* SnZn3O4 (space group Cm): PBEsol E_form -1.30 eV atom⁻¹
* ordered HfGe0.5Si0.5O4 (space group Cmm2): r2SCAN (remark: doubtful: it includes the strain energy of another functional's geometry) E_form -3.01 eV atom⁻¹
* SnAg2Mn (space group Fm-3m): PBEsol E_form 0.17 eV atom⁻¹
* ReMo2WS8 (space group Pmm2): rev-vdW-DF2 E_form -0.87 eV atom⁻¹
* VTi2HfS8 (space group P2/m): LDA (remark: doubtful: it includes the strain energy of another functional's geometry) E_form -1.41 eV atom⁻¹
* ordered GaAs0.5Sb0.5 (space group P3m1): PET-OMat-S+D3(BJ) (machine-learned potential) E_form -0.16 eV atom⁻¹
* HfCrN2 (space group P-6m2): PBE (remark: doubtful: it includes the strain energy of another functional's geometry) E_form -0.74 eV atom⁻¹
* PbTaGe2 (space group Pmm2): PBEsol E_form 0.66 eV atom⁻¹
* Bi2Ag (space group P6/mmm): PBEsol E_form 0.23 eV atom⁻¹
* NiCo2Pt (space group P3m1): PET-OMat-S (machine-learned potential) E_form 0.01 eV atom⁻¹
* ordered Cd0.5Zn0.5S0.75Se0.25 (space group P3m1): PET-OMat-S (machine-learned potential) E_form -0.67 eV atom⁻¹
* SnZrMg2O6 (space group I4/m): revTPSS (remark: doubtful: it includes the strain energy of another functional's geometry) E_form -2.33 eV atom⁻¹